| formula | space group | method | result |
|---|---|---|---|
| hexagonal AuBeAs | P63mc | r2SCAN meta-GGA | density of states N(E) averaged over approximately EF ± 0.2 eV 0.076 states/eV per atom |
| PbHg4Te3Se2 | C2/m | DFT (PBEsol) | V/N 26.4 A^3/atom |
| cubic SrPbAlNbO6 | F-43m | DFT (PBEsol) | ⟨ε∞⟩ 5.749; long-wavelength index of refraction (isotropic average) 2.398; double refraction (ne − no) 0.000 |
| rhombohedral ordered LiMg0.5Hg0.5F3 | R3 | HSE06 hybrid DFT | theoretical electronic band gap 4.99 eV |
| cubic RuNiAl2 | Fm-3m | LDA (VWN) | density of states N(E) averaged over approximately EF ± 0.2 eV 0.404 states/eV per atom; mean Fermi speed 4.526 10⁵ m/s |
| tetragonal CsRbGeF4Br2 | I-4m2 | TM | V/N 26.2 A^3/atom |
| tetragonal MgCu2SnSe4 | P-42m | MS-PBEl | E_form -0.48 eV/atom |
| cubic Hf3In | Pm-3n | LAK | density of states N(E) averaged over approximately EF ± 0.2 eV 0.795 states/eV per atom |